Computed values

At the r2SCAN molecular dynamics level, the recoil ejection of Ga from the surface of bare amorphous InGaZnO4 (kick along the outward normal to the Ga atom, which has 4 Ga-O bonds to the surface and lies 1.28 Å below the highest atom, 1.16 nm² cell at 0 K, one trajectory after a recoil of 14.85 eV) (remark: a learned potential made the glass) shows a normal kinetic energy of the Ga atom at 77.22 fs of 4.00 eV, a normal kinetic energy of the Ga atom at 94.13 fs of 3.12 eV, a normal kinetic energy of the Ga atom at 109.13 fs of 2.52 eV and a normal kinetic energy of the Ga atom at 130.13 fs of 1.99 eV.